Simulation summary

We ran HSE06-D3(BJ)//r2SCAN+rVV10 on the etch step (*Ge)2(*GeBr)GeBr + H(g) → (*Ge)(*GeBr)GeHBr + *Ge• (H• breaking the Ge-Ge back bond) on (100) germanium with a 2×1 dimer reconstruction and every dimer atom singly Br-terminated (in-plane cell area of 1.28 nm²) (remark: its k-points omit Γ, so the gap may be too wide) and found that its calculated band gap of the thin slab before the reaction step, including surface states is 1.64 eV, its vacuum-aligned HOMO level of the starting slab is -6.30 eV, its pre-reaction lowest unoccupied energy level of the slab with respect to vacuum is -4.66 eV and its calculated energy gap E_g of the thin slab with its surface states after reaction, before product desorption is 0.73 eV. When the reaction O-Zr(NEtMe)3* → O-ZrH(NEtMe)2* + MeN=CHMe (β-hydride elimination; following O-H* + Zr(NEtMe)4 → O-Zr(NEtMe)3* + HNEtMe; the grafted Zr is bonded to one O and one OH of the surface) on SiO₂(101) (α-cristobalite, 4.9 single silanols/nm²) (simulation cell of area 1.63 nm²) is calculated with HSE06-D3(BJ)//r2SCAN+rVV10, the calculated thin-slab band gap including surface states before the reaction is 4.35 eV, the vacuum-referenced highest occupied level of the unreacted slab is -5.37 eV, the lowest unoccupied energy level of the starting slab with respect to vacuum is -1.02 eV, the calculated thin-slab band gap including surface states at the transition state is 4.33 eV, the calculated thin-slab band gap including surface states after the reaction and removal of any gaseous product is 4.59 eV and the slab HOMO energy vs. vacuum after reaction (any gas-phase product removed) is -6.03 eV. We ran HSE06-D3(BJ)//r2SCAN+rVV10 on the etch step (*Si)(*SiH)2SiBr + HCl(g) → (*Si)(*SiH)SiBrCl + *SiH2 (HCl breaking the Si-Si chain bond) on H/Si(110) at a coverage of one H on every top-layer Si atom (in-plane cell area of 1.25 nm²) (remark: its k-points omit Γ, so the gap may be too wide) and found that its calculated band gap of the thin slab before the reaction step, including surface states is 2.51 eV, its vacuum-aligned HOMO level of the starting slab is -5.71 eV, its pre-reaction lowest unoccupied energy level of the slab with respect to vacuum is -3.20 eV, its calculated thin-slab band gap including surface states after the reaction step and removal of any gaseous product is 2.45 eV, its highest occupied energy level of the slab relative to vacuum after the reaction step and removal of any gaseous product is -5.83 eV and its slab LUMO energy vs. vacuum after reaction, with any gas-phase product removed is -3.37 eV. We ran HSE06-D3(BJ)//r2SCAN+rVV10 on the etch step F2(g) → F (on a further Si) + F (on the site's own Ge), with the surface's Si-Ge and Ge-Si parted, and Si-Ge formed (the first reaction of F2 near the Ge-Ge back bond of (*Ge)(*Si)(*SiH)GeH) on Si0.5Ge0.5(100)-(2×1), with one H on each dimer atom (at a site with one Ge that starts bonded to H at 1.54, Si at 2.40, Si at 2.46 and Ge at 2.44 Å, 1.22 nm² cell) (remark: its k-points omit Γ, so the gap may be too wide; one random arrangement of the alloy) and found that its calculated band gap of the thin slab before the reaction step, including surface states is 2.07 eV, its vacuum-aligned HOMO level of the starting slab is -5.27 eV, its pre-reaction lowest unoccupied energy level of the slab with respect to vacuum is -3.20 eV and its calculated energy gap E_g of the thin slab with its surface states after reaction, before product desorption is 1.84 eV.